DFT results

| compound | space group | case | functional | remark | result |
|---|---|---|---|---|---|
| Ti_i in amorphous Al3O3N | - | charge: 0, configurational average over supercells | DFT (r2SCAN) | a learned potential made the glass | Bader atomic charge of Ti at the migration starting point 1.29 e; net spin moment at the initial site of the migration path 2 Bohr magnetons; closest-atom distance from Ti at the starting site for migration 2.05 Å; host strain energy at the start of the migration path 7.31 eV |
| bare (100) face of TiN | - | surface Ti atom (bonded to 5 N, and to Ga of the adsorbate; level with the adsorbate-free surface's top heavy atom) beside the adsorbed product of the step GaMe3 → GaMe2* + Me*, coverage 0.86 × 10¹⁴ cm⁻² | r²SCAN on r²SCAN+rVV10 geometries | the program warned about the relaxation's electronic state; the product may have lower forms | ground-state QTAIM charge of Ti 1.72 e; atoms-in-molecules (AIM) charge on Ti with the core vacancy present and its charge counted 1.35 e |
| clean α-Al2O3(0001) | - | Ti atom (bonded to 4 I, and to 3 O of the surface) of intact adsorbed TiI4, coverage 0.73 × 10¹⁴ cm⁻² | r²SCAN on r²SCAN+rVV10 geometries | partly dissociated, with a bond stretched by over 18%; at best metastable, as a reacted form is lower; less sure, as electrons probably drifted into a level that the hole pulls down | atoms-in-molecules (AIM) charge on Ti with the core vacancy present and its charge counted 1.62 e; change in adsorbate Bader electron population from the ground state to the core-hole state (overestimates electron transfer) 0.47 |
| TiSi2(001) (Strukturbericht C54, clean surface) | - | surface Ti atom (bonded to 8 Si, and to N of the adsorbate; 0.1 Å above the adsorbate-free surface's top heavy atom) beside intact adsorbed MeNH2, coverage 0.64 × 10¹⁴ cm⁻² | r²SCAN on r²SCAN+rVV10 geometries | the thin slab distorts; the surface is metastable, as it has a lower form | ground-state QTAIM charge of Ti 1.33 e; atoms-in-molecules (AIM) charge on Ti with the core vacancy present and its charge counted 0.93 e |
| metallic silver | Fm-3m | Ti solute atom at an Ag lattice site, coherent TB on (111), | DFT (r2SCAN) | - | titanium Bader net charge at the nearest site to the fault plane 1.31 e; nearest-neighbour distance of Ti at the site closest to the fault plane 2.889 Å; Bader charge of Ti far from the fault 1.31 e; nearest-neighbor distance of Ti far from the fault 2.897 Å; relaxation volume far from the fault 0.3 Å³ |
| aluminium nitride | - | Ti–C defect pair (Ti_{Al}–C_{N}), charge 0, atom: Ti with 1 C at 1.90 Å and 3 N at 1.96 Å, part of the defect | DFT (r2SCAN) | - | Ti Bader charge q (ground state) 1.89 e |
| TiN(001)/monoclinic HfO2(010)/TiN(001) capacitor with excess oxygen (7.5 atoms/nm²) | - | Ti atom (bonded to 5 N at 2.00 to 2.17 Å; 2.2 Å from the defect's centre; 4.5 Å into the electrode from the electrode's outer plane) at an N vacancy (4.4 Å into the electrode from the electrode's outer plane) in a stack | DFT (r2SCAN) | one small model of the interface | ground-state QTAIM charge of Ti 1.67 e |
| IrSi | Pnma | Ti migration by the vacancy mechanism, on Ir's site, paired with a vacancy of Ir, axes b < a < c | DFT (r2SCAN) | - | net Bader charge of the Ti atom in the transition state 1.49 e; μ(Ti) at the transition state 0 Bohr magnetons; saddle-point relaxation volume 0.2 Å³; shortest Ti–Si separation in the transition-state geometry 2.49 Å; shortest Ti–Ir separation in the transition-state geometry 2.67 Å |
| bare TiO2 anatase (101) surface | - | surface Ti atom (bonded to 5 O, and to Cl of the adsorbate; 0.7 Å below the adsorbate-free surface's top heavy atom; one of 2 alike) beside intact adsorbed TaCl5, coverage 0.86 × 10¹⁴ cm⁻² | r²SCAN on r²SCAN+rVV10 geometries | less sure, as electrons probably drifted into a level that the hole pulls down | atoms-in-molecules (AIM) charge on Ti with the core vacancy present and its charge counted 2.07 e |
| uncovered (0001) face of titanium | - | surface Ti atom (bonded to H and 10 Ti; 0.2 Å below the adsorbate-free surface's top heavy atom) beside reacted acetylacetone (enol) (split into C5H7O (on Ti), O (on Ti) and H (on Ti)), coverage 0.84 × 10¹⁴ cm⁻² | r²SCAN on r²SCAN+rVV10 geometries | other products may be lower | ground-state QTAIM charge of Ti 0.04 e; atoms-in-molecules (AIM) charge on Ti with the core vacancy present and its charge counted -0.50 e |
| uncovered (110) face of tungsten | - | Ti atom (in ClTi; bonded to Cl, and to 4 W of the surface) of the adsorbed product of the step TiCl2* → TiCl* + Cl* (earlier: TiCl4 dissociates at its bond to Cl, then the fragment gives Cl to the face), coverage 0.88 × 10¹⁴ cm⁻² | r²SCAN on r²SCAN+rVV10 geometries | the product may have lower forms | ground-state QTAIM charge of Ti 1.07 e; atoms-in-molecules (AIM) charge on Ti with the core vacancy present and its charge counted 0.71 e; change in adsorbate Bader electron population from the ground state to the core-hole state (overestimates electron transfer) 1.31 |